Calculated properties

Pd4RhSn3Sr2 (space group P-4m2) by r2SCAN meta-GGA -> interband ε2 (0.5 eV) 61, interband ε2 (0.75 eV) 39, interband ε2 (1 eV) 24, interband ε2 (1.25 eV) 21, interband ε2 (1.5 eV) 18, interband ε2 (2 eV) 12
CoCrMnSi (space group F-43m) by r2SCAN meta-GGA -> interband ε2 (0.5 eV) 16, interband ε2 (0.75 eV) 17, interband ε2 (1 eV) 14, interband ε2 (1.25 eV) 13, interband ε2 (1.5 eV) 17, interband ε2 (2 eV) 13